First-principles data

In3AlAs4 (P-43m), interstitial Co, an ordered alloy by DD-RSH-CAM (remark: this charge state isn't settled) → shortest Co–As bond length, q = +2 2.55 Å
cubic boron arsenide (F-43m), substitutional Co on the B site (Co_B) by HSE06 → shortest Co–As bond length, q = +1 2.25 Å, Co off-site displacement, q = +1 0.02 Å, shortest Co–As bond length, q = 0 2.23 Å, Co off-site displacement, q = 0 0.01 Å, shortest Co–As bond length, q = -1 2.22 Å, Co off-site displacement, q = -1 0.02 Å
zinc-blende aluminum arsenide (F-43m), substitutional Co on the Al site (Co_Al) by HSE06 → shortest Co–As bond length, q = 0 2.42 Å, Co off-site displacement, q = 0 0.01 Å, shortest Co–As bond length, q = -1 2.43 Å, Co off-site displacement, q = -1 0.02 Å